Computed values

With r²SCAN+rVV10, we obtain for NaI(100) (Fm-3m)/BeO(11-20) (P6_3mc) a separation work of 0.262 J m⁻², a minimum interfacial distance of 2.96 Å and an interface dipole barrier of -0.0295 eV.
With r²SCAN+rVV10 with HSE06 band edges, we obtain for the HfN(100) (Fm-3m)/BeO(10-10) (P6_3mc) interface, fit 2 (remark: this method failed a lab check: a barrier's change between two metals on one substrate) a barrier height Φ_Bn of 3.40 eV and a barrier height Φ_Bp of 6.20 eV.